Calculated properties

formula  case  functional  remark  result
Si  tellurium–carbon complex (Te_Si–Cᵢ), N↑ − N↓ equivalent to 1 μB at q = +1 and 0 μB at q = 0  HISS  such barriers missed their lab check, and real ones can be far lower  classical electron-capture energy barrier from the crossing of the configuration-coordinate curves, initial charge +1 0.64 eV; nonradiative electron capture barrier in the Marcus approximation, charge state +1 before capture 0.40 eV; hole capture barrier from Marcus theory (initial charge state 0) 1.11 eV
gaseous NI3  name: nitrogen triiodide  binary-encounter-Bethe (BEB) theory on G0W0 levels//ωB97X-D3(BJ)  not checked against measurements  total electron-impact ionization cross section Q_ion(10 eV) 0.395 Å²; total electron-impact ionization cross section Q_ion(12 eV) 2.45 Å²; total electron-impact ionization cross section Q_ion(15 eV) 5.77 Å²; total electron-impact ionization cross section Q_ion(20 eV) 10.3 Å²; total electron-impact ionization cross section Q_ion(30 eV) 15.5 Å²; total electron-impact ionization cross section Q_ion(50 eV) 18.4 Å²
the aqueous equilibrium [TeO(C2O4)(OH)3]⁻ + H2O ⇌ [TeO(C2O4)(OH)4]²⁻ + H⁺  ligand, in any protonation state: oxalate  DLPNO-CCSD(T)/CBS//B3LYP-D4 plus ωB97M-V/SMD solvation with no outer waters and a literature proton hydration energy  the same calculation in ωB97M-V/SMD missed its lab check; the method's mean absolute error on like measurements is 4.4 log units  pK_a at 25 °C 10.9
aqueous reaction HOOCCOOH + Ge(OH)3(OSiH3) → Ge(OH)3(OC(O)(C(O)(OH))) + SiH3(OH)  1 M undissociated species in pure water, implicit solvent only  r²SCAN-D4/SMD//B3LYP-D4  checked against only a few measurements  ΔrG(25 °C) 9.8 kJ mol⁻¹
the gas-phase ligand exchange SnH(CH3)3 + SiH4 → SnH2(CH3)2 + SiH3CH3  -  PBE0-D3(BJ)//ωB97X-D3(BJ)  not checked against measurements  activation enthalpy at 298 K relative to the separated reactants on the singlet surface 241.4 kJ mol⁻¹
gas-phase oxidative addition Rh(MeCp) + CH3CH2I → Rh(C2H5)(MeCp)I  -  PBE0-D3(BJ)//ωB97X-D3(BJ)  the same calculation in ωB97M-V missed its lab check on transition metals' reaction enthalpies  enthalpy of reaction at 298 K -267.2 kJ mol⁻¹
diffusion of niobium along the Σ3 (111)[11̄0] symmetrical tilt grain boundary in body-centered cubic molybdenum  -  RPBE  the same calculation in r2SCAN missed its lab check  activation energy for diffusion along [11̄0] (including any defect formation energy) 2.12 eV; activation energy for diffusion along [112̄] (including any defect formation energy) 2.12 eV; activation energy difference relative to bulk diffusion, along the easiest direction -1.86 eV; lowest grain-boundary diffusion activation energy relative to bulk, including the segregation energy -1.90 eV
gas-phase abstraction Rh(EtCp)(chd) + OH → Rh(cyclo[C(CHCH3)CHCHCHCH])(chd) + H2O  chd: 1,3-cyclohexadiene  transition-state theory with Eckart tunneling on ωB97M-V//ωB97X-D3(BJ)  not checked against measurements; a lower saddle may exist; overstated, as the saddle lies below the reactants  log₁₀[k∞(100 °C)/(cm³ molec⁻¹ s⁻¹)] -12.5; log₁₀[k∞(200 °C)/(cm³ molec⁻¹ s⁻¹)] -12.5; log₁₀[k∞(300 °C)/(cm³ molec⁻¹ s⁻¹)] -12.6; log₁₀[k∞(400 °C)/(cm³ molec⁻¹ s⁻¹)] -12.6